Calculated properties

Formula & Space group & Theory & Result \\
\hline
ZnMgO$_{2}$ & R$\bar{3}$m, No. 166 & MACE-MPA-0 (machine-learned potential) & enthalpy of formation -2.13 eV per atom \\
Ag$_{5}$Pt$_{3}$ & P4/mmm, No. 123 & rMS-RPBEl & volume per atom 16.2 Å3/atom \\